First-principles data

r2SCAN+rVV10 predicts that La8NSe4S3 (space group R-3m) has a permittivity at 633 nm (ε1) of -1.9 and a permittivity at 633 nm (ε2) of 2.3.

r2SCAN meta-GGA predicts that MgHf2Nb3N6 (space group C2/m) has a permittivity at 633 nm (ε1) of -4.3 and a permittivity at 633 nm (ε2) of 14.

r2SCAN meta-GGA predicts that YZnGa2Al (space group I-4m2) has a permittivity at 633 nm (ε1) of 0.58 and a permittivity at 633 nm (ε2) of 23.

r2SCAN meta-GGA predicts that ScHfRu (space group Amm2) has a permittivity at 633 nm (ε1) of 2.3 and a permittivity at 633 nm (ε2) of 23.

r2SCAN meta-GGA gives La2Pd5Si2 (space group P4/mmm) a permittivity at 633 nm (ε1) of -4.2 and a permittivity at 633 nm (ε2) of 23.

r2SCAN+rVV10 predicts that BaAuSe2 (space group P4mm) has a permittivity at 633 nm (ε1) of 1.2 and a permittivity at 633 nm (ε2) of 6.9.

r2SCAN meta-GGA predicts that NaTl2 (space group I4/mmm) has a permittivity at 633 nm (ε1) of -11 and a permittivity at 633 nm (ε2) of 30.

r2SCAN meta-GGA predicts that VNiP2 (space group Pnma) has a permittivity at 633 nm (ε1) of 9.0 and a permittivity at 633 nm (ε2) of 18.